Computed values

With DFT (r2SCAN), we obtain for the double Shockley stacking fault (6,2) on (0001) in SiC [P63mc] (4H polytype, Zhdanov numbers counted towards the Si face, with 2×10²⁰ free electrons per cm³) a dilatation normal to the fault plane of -0.021 Å.
Calculations on the (111) coherent twin boundary in cubic Au [Fm-3m] with DFT (r2SCAN) (remark: rough) yield a dilatation normal to the fault plane of 0.02 Å.
Calculations on the (111) intrinsic SF in a zincblende Zn0.667Be0.333Se mixed crystal with randomly distributed alloy atoms (segregation not included) with DFT (r2SCAN) yield a dilatation normal to the fault of 0.027 Å.
With DFT (r2SCAN), we obtain for the (111) coherent twin boundary in cubic InP [F-43m] (rotation twin, stretched equally by 2% along both in-plane directions) a dilatation normal to the fault plane of 0.013 Å and a potential energy offset for electrons across the fault, cation-face side minus anion-face side of 0.025 eV.
With DFT (r2SCAN), we obtain for the I_2 stacking fault on the (0001) plane of a chemically disordered hcp Ru0.75Re0.25 alloy (segregation not included) (remark: rough) a dilatation normal to the fault of 0.09 Å.
Calculations on the I3 (T2) stacking fault on (0001) in ZnO [P63mc] with DFT (r2SCAN) yield a dilatation normal to the fault plane of 0.024 Å and a potential energy offset for electrons across the fault, cation-face side minus anion-face side of -0.164 eV.
Calculations on the intrinsic (111) stacking fault in a random A1-type Al0.917Mg0.083 solid solution (segregation not included) with DFT (r2SCAN) (remark: rough) yield a dilatation normal to the fault of 0.06 Å.
With DFT (r2SCAN), we obtain for the (111) intrinsic SF in a zincblende Ga0.75Al0.25P mixed crystal with randomly distributed alloy atoms (segregation not included) a dilatation normal to the fault of 0.031 Å.